| compound | space group | system | method | ΔHf [eV per atom] |
|---|---|---|---|---|
| ZnTiAs₂S₈ | C2, no. 5 | ultrathin sheet, 1L nanosheet | r2SCAN+D3(BJ) | -0.47 |